First-principles data

We ran DFT-HSE06 on MnNb3O6 (11-1) (space group C2/m) (outermost layer 2 O, subsurface O, from the bulk band edges) and found that its electron affinity is 3.36 eV.